When the Mn3O13P3(100) surface (space group P21/m) (terminated by O over MnO2) is calculated with r2SCAN, the outward relaxation of surface O atoms relative to the slab center is -0.02 Å. We ran r2SCAN on the (0001) surface of Y3CuGeS7 (space group P63) (ending in Ge over 3 S and, on the other side, ending in S over 3 Y) and found that its average surface formation energy is 0.77 J/m^2 and its mean tensile surface stress averaged over in-plane directions is 1.2 N/m. When the Co4Pt(101) surface (space group I4/m) (terminated by Co over Co and Pt) is calculated with r2SCAN, the on-site magnetic moment μ of the outermost Co atoms is 2.16 μB and the on-site magnetic moment μ of the outermost Pt atoms is 0.38 μB. We ran r2SCAN on the (111) surface of BaZrF6 (space group Cmme) (ending in F (out of BaF2) over F, BaF (out of BaF2) and Zr) and found that its height of occupied surface states above the valence-band maximum (VBM) is 0.66 eV and its isotropic surface stress f (tensile positive) is 0.7 N/m. We ran r2SCAN with HSE06 band edges on Mo on As's site in CaAs2O6 (space group P-31m) and found that its full width at half maximum of the emission band at 300 K for hole capture at charge 0 is 0.67 eV. When the (101) surface of BaHo2PdO5 (space group P4/mbm) (ending in Ho over O) is calculated with r2SCAN, the outward relaxation of surface Ho atoms relative to the slab center is -0.31 Å. When the AgGaMg2Te4(110) surface (space group I-42m) (terminated by Te over 2 Mg, from the bulk band edges) is calculated with r2SCAN+rVV10, the electron affinity is 3.91 eV. We ran r2SCAN with HSE06 band edges on Ce on Cd's site in CdGa4As4S (space group R3m) (in the growth that favours it most) (remark: further charges may be stable) and found that its formation energy with the Fermi level at midgap is 1.99 eV. We ran r2SCAN with HSE06 band edges on Ca on Ba's site in Ba2CaTeO6 (space group Fm-3m) and found that its full width at half maximum of the emission band at 300 K for hole capture at charge -2 is 0.73 eV. We ran r2SCAN+rVV10 on a (10-10) slab of sodium diselenide (Na2Se2) (space group P63/mmc) (terminated by Na (out of NaSe2) over 2 Se (out of NaSe2) and 2 Na, from the bulk band edges) and found that its electron affinity is 2.64 eV. We ran r2SCAN on a neutral Zn vacancy (V_Zn) in zinc gallate (ZnGa2O4) (space group Imma) (μ_Zn at the Zn-rich limit) and found that its defect formation energy is 5.68 eV. When the (110) surface of Ba2ErCu4O8 (space group Cmmm) (ending in CuO over O) is calculated with r2SCAN, the isotropic surface stress f (tensile positive) is 2.5 N/m.